When an isolated Zn solute atom in hexagonal niobium diboride is calculated with PBEsol, the solution energy of Zn on the Nb site is 1.38 eV, the heat of solution of zinc on the niobium sublattice at the solubility limit is 1.38 eV and the Zn_Nb defect relaxation volume ΔV_rel is -0.8 Å3.